Task: estimate the optB88-vdW result for In3B2AsSb4 in R3m.
Answer: ΔHf 0.30 eV per atom

Task: estimate the hybrid DFT (HSE06) result for tetragonal TiCuAl in #129 (remark: doubtful: it includes the strain energy of another functional's geometry).
Answer: ΔHf -0.25 eV per atom

Task: estimate the RPA@r2SCAN result for trigonal PbAu2ZnGa in #156 (remark: doubtful: it includes the strain energy of another functional's geometry).
Answer: ΔHf -0.05 eV per atom

Task: estimate the DFT (LDA) result for Zr2Br5Cl in Amm2 (remark: doubtful: it includes the strain energy of another functional's geometry).
Answer: ΔHf -1.77 eV per atom